Simulation summary

When NHMe2/Pd(111) (bare surface) (molecular adsorbate, areal density 0.95 nm⁻²) is calculated with rev-vdW-DF2 (remark: the same calculation in r2SCAN+rVV10 missed its lab check), the adsorption energy (negative if bound) is -1.27 eV.